orthorhombic YAlO3 (110)/hexagonal Co (10-11) stack by r2SCAN+rVV10 (remark: an idealized interface; this method failed its lab check) -> inverse interface capacitance with relaxed ions -0.4 m²/F, added equivalent oxide thickness with relaxed ions -0.1 Å
body-centered cubic Nb (110)/monoclinic AlGa3N4 (010) [wurtzite (11-20)] stack by r2SCAN+rVV10 (remark: this method failed a lab check: work of separation) -> work of separation 2.86 J/m²